Calculated properties

r2SCAN gives MgRhPb (space group Pnma) a formation energy of -0.26 eV/atom. PBE gives RuP₃ (space group Im3̄) a formation energy of -0.41 eV/atom. r2SCAN predicts that CuRh₉ (space group R3̄m) has a formation energy of 0.01 eV/atom. r2SCAN+rVV10 gives PtTl₂Se₂ (space group Pbam) a formation energy of -0.43 eV/atom. HSE06 predicts that Mo₂Ba₂O₇Br₂ (space group C2/m) has a formation energy of -2.17 eV/atom. r2SCAN gives BaCaMg4Sb4 (space group P-3m1) a formation energy of -0.93 eV/atom. r2SCAN predicts that Be₂CuMn (space group Fm3̄m) has a formation energy of -0.08 eV/atom. r2SCAN predicts that Au₂BaAs₂ (space group I4/mmm) has a formation energy of -0.57 eV/atom. r2SCAN gives OsCs₂O₅ (space group P6₃/mmc) a formation energy of -1.48 eV/atom. r2SCAN predicts that orthorhombic MnP (space group Pnma) has a formation energy of -0.56 eV/atom. In the lab, it shows a formation enthalpy of -27 kcal/mol (298 K). r2SCAN+rVV10 predicts that Bi₂OCl₂F₂ (space group P2₁/m) has a formation energy of -1.85 eV/atom. r2SCAN predicts that PuRbO₃ (space group I4/mcm) has a formation energy of -2.77 eV/atom. r2SCAN+U+rVV10 predicts that TiHCl2 (space group C2/c) has a formation energy of -1.25 eV/atom. r2SCAN+U predicts that MnSr₂PoO₆ (space group P2₁/c) has a formation energy of -2.27 eV/atom. r2SCAN gives HgPd₅P (space group P4/mmm) a formation energy of -0.41 eV/atom. r2SCAN gives LaY2Ir9 (space group R-3m) a formation energy of -0.64 eV/atom.